DFT-PBEsol run on ZnO, interstitial iron (Fe_{i}), charge +3, 5 unpaired electrons finished: nearest-neighbor Fe–O distance = 1.84 Å, bond-stretching force constant k between Fe and its nearest O neighbor = 14.0 eV/Å², interatomic distance r(Fe–O) to the 2nd through 3rd closest O atoms = 1.90 Å, radial force constant k_r between Fe and each of the 2nd to 3rd closest neighbouring O atoms = 9.7 eV/Å², separation between iron and its 4th closest neighboring oxygen atom = 1.98 Å, Fe–O stretching force constant for the 4th nearest O atom = 6.0 eV/Å²